Re₃S₄Cl (No. 2) (+3% biaxial strain in the (001) plane) was studied in PBE+D3(BJ), where its longest Re bond length in the first coordination shell equals 2.642 angstrom and its strain perpendicular to the (001) plane equals -2.552 %.
AlLaSe₃ (No. 119) was studied in PBE+D3(BJ) (remark: doubtful: the cell is unstable against strain in DFT), where its elastic constant C11 equals 102.8 GPa, its elastic constant C12 equals 44.99 GPa, its elastic constant C13 equals 35.78 GPa, its elastic constant C33 equals 101.7 GPa and its elastic constant C44 equals -33.46 GPa.